the reaction CHC(O)CC(C)O* + O* → CC(O)CC(C)O* + OH* on Mo(321) was studied in harmonic transition-state theory on RPBE//rev-vdW-DF2, where its base-10 logarithm of the per-site forward rate constant in s⁻¹ at 200 °C and unit coverages equals -4.3, its base-10 logarithm of the per-site forward rate constant in s⁻¹ at 300 °C and unit coverages equals -1.2, its base-10 logarithm of the per-site forward rate constant in s⁻¹ at 400 °C and unit coverages equals 1.0 and its log10 of the site-normalized backward rate constant in s⁻¹ at unit coverages, 300 °C equals 4.3.